Calculated properties

At the diffusion Monte Carlo on cohesion (with LDA's fixed nodes, against r2SCAN) level, B8O (space group Cm) shows a correction by diffusion Monte Carlo to the cohesive energy of -0.14 eV per atom.
According to diffusion Monte Carlo on cohesion (with LDA's fixed nodes, against r2SCAN), Li3BO3 (space group P2_1/c, no. 14) has a correction by diffusion Monte Carlo to the cohesive energy of 0.00 eV per atom.
According to diffusion Monte Carlo on cohesion (with LDA's fixed nodes, against r2SCAN), Y3ScO6 (space group R-3) has a correction by diffusion Monte Carlo to the cohesive energy of 0.09 eV per atom.
At the diffusion Monte Carlo on cohesion (with LDA's fixed nodes, against r2SCAN) level, BaSrAl4O8 (space group P21) shows a correction by diffusion Monte Carlo to the cohesive energy of -0.02 eV per atom.
According to diffusion Monte Carlo on cohesion (with LDA's fixed nodes, against r2SCAN), Ba2NH (space group R-3m, no. 166) has a correction by diffusion Monte Carlo to the cohesive energy of -0.08 eV per atom.
At the diffusion Monte Carlo on cohesion (with LDA's fixed nodes, against r2SCAN) level, BaP8 (space group P-1) shows a correction by diffusion Monte Carlo to the cohesive energy of -0.07 eV per atom.
At the diffusion Monte Carlo on cohesion (with LDA's fixed nodes, against r2SCAN) level, C2H6TeI2 (space group C2/c) shows a correction by diffusion Monte Carlo to the cohesive energy of 0.02 eV per atom.
At the diffusion Monte Carlo on cohesion (with LDA's fixed nodes, against r2SCAN) level, Ca2NH (space group R-3m, no. 166) shows a correction by diffusion Monte Carlo to the cohesive energy of -0.15 eV per atom.
According to diffusion Monte Carlo on cohesion (with LDA's fixed nodes, against r2SCAN), K2Na4Be2O5 (space group P4_2/mnm, no. 136) has a correction by diffusion Monte Carlo to the cohesive energy of -0.04 eV per atom.
According to diffusion Monte Carlo on cohesion (with LDA's fixed nodes, against r2SCAN), SrCaAl4O8 (space group Imm2, no. 44) has a correction by diffusion Monte Carlo to the cohesive energy of 0.01 eV per atom.
According to diffusion Monte Carlo on cohesion (with LDA's fixed nodes, against r2SCAN), rocksalt ZnO has a correction by diffusion Monte Carlo to the cohesive energy of 0.00 eV per atom.
At the diffusion Monte Carlo on cohesion (with LDA's fixed nodes, against r2SCAN+rVV10) level, monoclinic K2TeBr6 (space group P21/c) shows a correction by diffusion Monte Carlo to the cohesive energy of -0.10 eV per atom.
According to diffusion Monte Carlo on cohesion (with LDA's fixed nodes, against r2SCAN), KIO4 (space group I41/a) has a correction by diffusion Monte Carlo to the cohesive energy of -0.08 eV per atom.
At the diffusion Monte Carlo on cohesion (with LDA's fixed nodes, against r2SCAN) level, Rh2O3(II)-type Al2O3 shows a correction by diffusion Monte Carlo to the cohesive energy of -0.01 eV per atom.
According to diffusion Monte Carlo on cohesion (with LDA's fixed nodes, against r2SCAN+rVV10), AsSe2 (space group C2, no. 5) has a correction by diffusion Monte Carlo to the cohesive energy of -0.23 eV per atom.
At the diffusion Monte Carlo on cohesion (with LDA's fixed nodes, against r2SCAN+rVV10) level, Ba2TeSe2 (space group I4/mmm, no. 139) shows a correction by diffusion Monte Carlo to the cohesive energy of -0.29 eV per atom.
At the diffusion Monte Carlo on cohesion (with LDA's fixed nodes, against r2SCAN+rVV10) level, SbSeI (space group Pnma) shows a correction by diffusion Monte Carlo to the cohesive energy of -0.20 eV per atom.
According to diffusion Monte Carlo on cohesion (with LDA's fixed nodes, against r2SCAN), alpha'-Sr2SiO4 (space group Pnma) has a correction by diffusion Monte Carlo to the cohesive energy of -0.06 eV per atom.
At the diffusion Monte Carlo on cohesion (with LDA's fixed nodes, against r2SCAN) level, LiCaBO3 (space group Pbca, no. 61) shows a correction by diffusion Monte Carlo to the cohesive energy of -0.08 eV per atom.
At the diffusion Monte Carlo on cohesion (with LDA's fixed nodes, against r2SCAN) level, MgScO(BO3) (space group Pmc2_1, no. 26) shows a correction by diffusion Monte Carlo to the cohesive energy of -0.08 eV per atom.
According to diffusion Monte Carlo on cohesion (with LDA's fixed nodes, against r2SCAN), Ba2ScSbO6 (space group Fm-3m) has a correction by diffusion Monte Carlo to the cohesive energy of -0.07 eV per atom.
At the diffusion Monte Carlo on cohesion (with LDA's fixed nodes, against r2SCAN) level, ordered BeSe0.5S0.5 (space group P-4m2, no. 115) shows a correction by diffusion Monte Carlo to the cohesive energy of -0.16 eV per atom.
At the diffusion Monte Carlo on cohesion (with LDA's fixed nodes, against r2SCAN+rVV10) level, (BrOF2)(AsF6) (space group Pna2_1, no. 33) shows a correction by diffusion Monte Carlo to the cohesive energy of -0.18 eV per atom.
According to diffusion Monte Carlo on cohesion (with LDA's fixed nodes, against r2SCAN), ScAlCO (space group P6_3mc, no. 186) has a correction by diffusion Monte Carlo to the cohesive energy of -0.03 eV per atom.
At the diffusion Monte Carlo on cohesion (with LDA's fixed nodes, against r2SCAN) level, LiCN (space group Pnma) shows a correction by diffusion Monte Carlo to the cohesive energy of 0.05 eV per atom.
At the diffusion Monte Carlo on cohesion (with LDA's fixed nodes, against r2SCAN) level, matlockite-type BaBrF (space group P4/nmm, no. 129) shows a correction by diffusion Monte Carlo to the cohesive energy of 0.02 eV per atom.
At the diffusion Monte Carlo on cohesion (with LDA's fixed nodes, against r2SCAN) level, Al(SeH)Se (space group Pca21) shows a correction by diffusion Monte Carlo to the cohesive energy of 0.04 eV per atom.
At the diffusion Monte Carlo on cohesion (with LDA's fixed nodes, against r2SCAN) level, CdAl2O(BO3)2 (space group R32) shows a correction by diffusion Monte Carlo to the cohesive energy of -0.01 eV per atom.
At the diffusion Monte Carlo on cohesion (with LDA's fixed nodes, against r2SCAN+rVV10) level, Ba8P5H (space group I-4) shows a correction by diffusion Monte Carlo to the cohesive energy of -0.30 eV per atom.
At the diffusion Monte Carlo on cohesion (with LDA's fixed nodes, against r2SCAN) level, Si2ON2 (space group Cmc2_1, no. 36) shows a correction by diffusion Monte Carlo to the cohesive energy of 0.06 eV per atom.
At the diffusion Monte Carlo on cohesion (with LDA's fixed nodes, against r2SCAN) level, cubic BAs (space group F-43m, no. 216) shows a correction by diffusion Monte Carlo to the cohesive energy of 0.01 eV per atom.
At the diffusion Monte Carlo on cohesion (with LDA's fixed nodes, against r2SCAN+rVV10) level, CsBaF3 (space group R3c, no. 161) shows a correction by diffusion Monte Carlo to the cohesive energy of -0.13 eV per atom.